Simulation summary

Bᵢ migration in CoSi in P2₁3, No. 198 (highest-energy transition state of 3D migration, B with 3 Co and 1 Si neighbors, host Si off-site) was studied in DFT (r2SCAN), where its lower local-mode energy ħω_⊥ of boron transverse to the path (frozen host) equals 57 meV and its vibrational quantum of B for the higher of two modes orthogonal to the reaction coordinate (rigid host) equals 126 meV.
A vacancy of Cd in zinc-blende CdTe in F-43m (in its lowest form at each charge) was studied in DD-r²SCAN (remark: not checked against measurements), where its ε(0/-2) − E_v equals 0.56 eV, its ∂(ε(0/-2) − E_VBM)/∂P equals -68 meV/GPa and its linear pressure coefficient of E_CBM − ε(0/-2) equals 152 meV/GPa.
Ga dopant at the coincident-lattice interphase boundary between Cu(111) and body-centred cubic Ta(110) (solute coverage 1 atom per 0.78 nm², 14:10 coincidence cell, 10.2° rotation, Ta strained 3.1% and -2.7%) was studied in DFT-PBEsol (remark: the same calculation in r2SCAN missed its lab check; an idealized interface, with no sites tried inside the Ta; the conductor would break within itself first), where its Rice-Wang change in work of separation per solute atom, solute on the Cu fracture surface (negative if embrittling) equals -0.31 eV.
An In atom (with a share of the trapped electrons; neighbours O at 2.12, 2.18, 2.26 and 2.45 Å; nearest metal Ga at 3.10 Å; 1.76 Å from the defect) at an O vacancy (charge 0; the missing O was bonded to 2 In and 1 Ga; nearest metals In at 1.5 Å, In at 1.8 Å, Ga at 2.2 Å, In at 3.6 Å and Ga at 3.7 Å) in amorphous In-Ga-Zn-O (In:Ga:Zn = 3:2:1) was studied in LAK ΔSCF on r²SCAN geometries (remark: not checked against measurements; a learned potential made the glass; the structure isn't a minimum in HSE06), where its E_B(In 3d) − ⟨E_B(In 3d, defect-free film)⟩ equals -0.23 eV.
The reaction O-SiCl3* + H2O → O-SiCl2(OH)* + HCl (co-reactant's ligand exchange; following O-H* + SiCl4 → O-SiCl3* + HCl; the grafted Si is bonded to one O of the surface) on amorphous InGaZnO₄ surface bearing 6.9 OH groups per nm² (1.16 nm² surface cell) was studied in RPBE//r²SCAN+rVV10 (remark: not checked against measurements; one patch of a glass that a learned potential made), where its adsorption energy of the reactant before it reacts (negative values mean binding) equals -0.33 eV, its reaction energy from separated reactants to separated products equals -0.30 eV, its reaction energy at the most stable site found, from separated reactants to separated products equals -0.25 eV, its energy of the adsorbed products relative to the separated reactants, before desorption equals -0.01 eV and its product desorption energy equals -0.29 eV.
Within DFT (r2SCAN), P on Si's site near the interface of HfO2/SiO2 on Si(001) (2.1 Å deep in Si, interface 1, top SiO₂/Si(001) interface) (remark: one site in one model; one charge is only metastable; includes a wider rearrangement of the stack; the same calculation in HSE06 missed its lab check) is found to have a 0/-1 trap level above the silicon valence band edge of 0.94 eV.
Within HISS, an O vacancy with added 2 H near the interface of SiO2 on Si(001) (model 2) (z = 0.8 Å into Si, with z = 0 at interface 1) (remark: one site in one model; shallow levels aren't counted) is found to have a stable charge state throughout the Si band gap of 0.00 e.
O abstraction from HCOOH* forming CHOH* and O* on Rh(111) functionalized with 1.9 acac per nm² (1.57 nm² cell, acac: acetylacetonate) was studied in harmonic transition-state theory on optB88-vdW//rev-vdW-DF2 (remark: the same calculation in rev-vdW-DF2 missed its lab check on clean surfaces' barriers; the barrier may be too high, as the path starts above the reactants' lowest state), where its log10 of the forward rate coefficient in s⁻¹ at 200 °C equals 0.6, its log10 of the forward rate coefficient in s⁻¹ at 300 °C equals 2.6, its log10 of the forward rate coefficient in s⁻¹ at 400 °C equals 4.1, its common logarithm of the rate constant of the back reaction in s⁻¹ per site, at 300 °C and unit coverages equals 5.6 and its log10 of the reactive uptake coefficient at 300 °C, excluding site blocking by the layer equals -6.7.
Within LAK on r²SCAN geometries, a Ga atom (bonded to 5 O; 2.37 Å from the defect) at interstitial H (charge +1; as a hydroxyl; nearest metals Ga at 2.4 Å, In at 2.6 Å, Ga at 2.7 Å, In at 2.7 Å and Ga at 2.8 Å) in amorphous indium-gallium oxide (2:1 In:Ga) (remark: such values missed their lab check; a learned potential made the glass) is found to have a C_Q (e²qQ/h) of ⁷¹Ga of -29.1 MHz.
the elementary step CH₃CNCH₂* → CH₃CNCH* + H* at the Co/Si-terminated (110) surface of CoSi₂ was studied in RPBE//rev-vdW-DF2 (remark: not checked against measurements), where its reaction energy E_rxn, non-interacting separate adsorbates equals 0.40 eV.
A C atom (in C3NiO3; bonded to O and Ni; one of 3 alike) of the adsorbed product of the step Ni(CO)4 → Ni(CO)3* + CO on β-Si₃N₄(0001) (6.0 NH₂/nm², 6.0 NH/nm²) (coverage 0.67 × 10¹⁴ cm⁻²) was studied in HSE06 ΔSCF on r²SCAN+rVV10 geometries (remark: its lab check passed, but had no case like this; the product may have lower forms; less sure, as electrons probably drifted into a level that the hole pulls down), where its C 1s core ionization energy (relative to the vacuum level of the surface with no adsorbate, calibrated using one experimental peak) equals 291.62 eV.
An F atom (in CF; bonded to C) of reacted CF2 (split into CHFO (with OH from the slab, with no bond to the surface) and F (on Mg)) on hydroxylated MgO(111), with 13.1 bridging OH per nm² (coverage 1.09 per nm²) was studied in PBEsol ΔSCF on r²SCAN+rVV10 geometries (remark: not checked against measurements; other products may be lower; less sure, as electrons probably drifted into a level that the hole pulls down), where its F 1s binding energy shift relative to F bonded to C in gas-phase CF₂ equals -4.51 eV.
Within hybrid DFT (HSE06), Ag on Ge's site in rutile GeO2 in P42/mnm (charge 0, spin 1/2, about D2h symmetry, nucleus: Ag with 6 O at 1.96 to 2.05 Å, part of the defect and with the most spin) (remark: transition-metal guests' couplings missed their lab check; the orbital term is left out, and may be large) is found to have an anisotropic ¹⁰⁷Ag hyperfine constant b (A_∥ = a + 2b) of -29.3 MHz.
the gas-phase protolysis SiCl(CH3)2(OH) + H2O → SiCl(CH3)(OH)2 + CH4 was studied in PW6B95-D3(BJ)//ωB97X-D3(BJ) (remark: the same calculation in ωB97M-V missed its lab check on activation energies), where its ΔH‡ (298 K, singlet path, vs. separated reactants) equals 157.6 kJ/mol.
Within PBE0-D3(BJ) on r²SCAN+rVV10 geometries, the reaction P-O + CH3OH → P-OCH3 + H-O of one molecule with one P-O bond in PSG with a cation fraction P/(P + Si) of 1/9 (model Si₃₂P₄O₇₄) (one representative bond, r = 1.56 Å, attacked atom P (neighbors O ×4), leaving atom O (neighbors P ×1, Si ×1, bond angle 124°)) (remark: the glass is a bond-switching model; the search may have missed a lower form) is found to have a calculated product-state energy gap of the cell at the Gamma point of 7.89 eV.
Substitutional gold on the zinc site (Au_Zn) in cubic ZnSe (total magnetic moment 1 μB for q = 0 and 0 μB for q = -1) was studied in hybrid DFT (HSE06), where its configuration coordinate displacement ΔQ for the 0/-1 transition equals 3.51 amu^½ Å and its largest single-atom relaxation between charge states 0 and -1 equals 0.12 Å.